Simulation summary

According to PBEsol on HSE06 geometries, C on O's site next to Y on Hf's site in HfZrO4 (space group Pc) (polar orthorhombic phase, Hf and Zr in alternate (001) planes, charge 0, spin 1/2, on the O site with 2 Hf and 2 Zr at a mean 2.19 Å, about C1 symmetry, nucleus: C with 1 O at 1.43 Å, 2 Zr at 2.22 to 2.25 Å, 1 Hf at 2.41 Å and 1 Y at 2.61 Å, part of the defect and with the most spin) (remark: this charge is never the stable one) has an isotropic ¹³C hyperfine coupling a of 45.6 MHz, an axial ¹³C hyperfine coupling b (A∥ = a + 2b) of 56.7 MHz and a net spin on the atom (in its Voronoi cell) of 0.596 electrons.
At the HSE level, Ga on Si's site next to interstitial C in 4H-SiC (space group P63mc) (4H polytype, charge 0, spin 1/2, on the quasi-cubic site of Si, about Cs symmetry, nucleus: C with 1 C at 1.28 Å, 2 Si at 1.80 to 1.97 Å and 1 Ga at 2.20 Å, part of the defect and with the most spin, mean of 2 alike) shows an isotropic ¹³C hyperfine coupling a of 90.1 MHz, an axial ¹³C hyperfine coupling b (A∥ = a + 2b) of 28.9 MHz, a net spin on the atom (in its Voronoi cell) of 0.291 electrons, a net s spin on the atom (in its PAW sphere) of 0.017 electrons and a net p spin on the atom (in its PAW sphere) of 0.143 electrons.
At the r²SCAN on HSE06 geometries level, a La atom occupying a Hf lattice site next to a C atom occupying an O lattice site in monoclinic HfO2 (charge -2, spin 1/2, on the O site with 4 Hf at a mean 2.20 Å, about C1 symmetry, nucleus: C with 3 Hf at 2.15 to 2.20 Å and 1 La at 2.37 Å, part of the defect and with the most spin) (remark: in a test radical the isotropic part was over 25% off the all-electron value) shows an isotropic ¹³C hyperfine coupling a of 87.6 MHz and an axial ¹³C hyperfine coupling b (A∥ = a + 2b) of 61.0 MHz.
According to HSE, the Si–vacancy pair in diamond (C) (charge -1, spin 1/2, about C2h symmetry, nucleus: C with 3 C at 1.51 to 1.54 Å and 1 Si at 1.98 Å, with the most spin, mean of 4 alike) has an isotropic ¹³C hyperfine coupling a of 71.4 MHz, an axial ¹³C hyperfine coupling b (A∥ = a + 2b) of 19.5 MHz, a net spin on the atom (in its Voronoi cell) of 0.168 electrons, a net s spin on the atom (in its PAW sphere) of 0.013 electrons and a net p spin on the atom (in its PAW sphere) of 0.106 electrons.
According to DD-PBE0 on HSE06 geometries, a Mg atom occupying a B lattice site next to a C atom occupying a N lattice site in cubic BN (charge -1, spin 1/2, about C3v symmetry, nucleus: C with 3 B at 1.54 Å and 1 Mg at 1.88 Å, part of the defect and with the most spin) has an isotropic ¹³C hyperfine coupling a of 73.3 MHz, an axial ¹³C hyperfine coupling b (A∥ = a + 2b) of 70.9 MHz and a net spin on the atom (in its Voronoi cell) of 0.636 electrons.
At the r²SCAN on HSE06 geometries level, a C atom occupying a N lattice site next to a C atom occupying a N lattice site in wurtzite AlN (space group P63mc) (charge +1, spin 1/2, about Cs symmetry, nucleus: C with 1 C at 1.61 Å and 4 Al at 1.87 to 2.30 Å, part of the defect and with the most spin, mean of 2 alike) (remark: this charge is never the stable one; in a test radical the isotropic part was over 25% off the all-electron value) shows an isotropic ¹³C hyperfine coupling a of 38.0 MHz and an axial ¹³C hyperfine coupling b (A∥ = a + 2b) of 31.1 MHz.
At the r²SCAN on HSE06 geometries level, a Ti atom occupying a Si lattice site next to a C atom occupying a Si lattice site in β-Si3N4 (charge -1, spin 1/2, about Cs symmetry, nucleus: C with 3 N at 1.34 to 1.41 Å, part of the defect, 2.92 Å from the atom with the most spin) (remark: in a test radical the isotropic part was over 25% off the all-electron value) shows an isotropic ¹³C hyperfine coupling a of 29.9 MHz and an axial ¹³C hyperfine coupling b (A∥ = a + 2b) of 1.46 MHz.